DFT results

With r2SCAN on HSE06 geometries, we obtain for Sn on Hf's site next to Ti on Hf's site in monoclinic HfO2 (P21/c) (charge -1, spin 1/2, about C1 symmetry, nucleus: O with 1 Hf at 2.01 Å, 1 Sn at 2.02 Å and 1 Ti at 2.06 Å, 2.06 Å from the atom with the most spin) a quadrupole coupling eQVzz/h of ¹⁷O of -2.76 MHz and a net spin on the atom (in its Voronoi cell) of -0.002 electrons.